Calculated properties

We ran DD-RSH-CAM on zinc-blende beryllium sulphide (under biaxial strain of +0.75% in the (111) plane) and found that its calculated smallest direct gap is 7.352 eV.
When MgZnIn4O8 [No. 38] is calculated with MACE-MPA-0+D3(BJ) (machine-learned potential) (remark: without LO-TO splitting), the top optical phonon is 596 cm-1.
We ran MACE-MPA-0 (machine-learned potential) on Li8TiSnO8 [No. 38] and found that its shear modulus (Hill average) is 42.21 GPa, its Young's modulus (Hill average) is 107.9 GPa, its Poisson's ratio (Hill average) is 0.278, its longitudinal speed of sound in a polycrystal is 6.742 km/s, its transverse speed of sound in a polycrystal is 3.738 km/s and its elastic Debye temperature is 562.8 K.
We ran MACE-MPA-0 (machine-learned potential) on CsNa2AgO2 [No. 139] and found that its lowest optical phonon at the zone centre (negative if imaginary) is 25.16 cm⁻¹.